1. orthorhombic Br1 Cs1 Ge1 I2 (Pmmm), at 0.5 GPa: PW91 calculated E$_g$ 1.55 eV